Simulation summary

orthorhombic GaAl<sub>3</sub>P<sub>2</sub>As<sub>2</sub> (space group Cmm2), neutral point defect P<sub>As</sub>, 32-atom supercell, elemental reference states by OFR2 (remark: doubtful: it includes the strain energy of another functional's geometry) => formation enthalpy -0.20 eV
Si4C (space group C2/m), neutral Si vacancy (site 3 of 4), 30-atom cell, Si-rich by SCAN (remark: doubtful: it includes the strain energy of another functional's geometry) => formation enthalpy 1.62 eV
Sc2SbTe (space group R3m), neutral Sc-on-Te antisite, 28-atom cell, from the pure elements by DFT-PBEsol => formation enthalpy 4.43 eV
tetragonal La<sub>5</sub>AgTe<sub>8</sub> (space group I-4), neutral point defect v<sub>Te</sub> (site 1 of 2), 28-atom supercell, elemental reference states by DFT-r2SCAN (remark: doubtful) => formation enthalpy 2.71 eV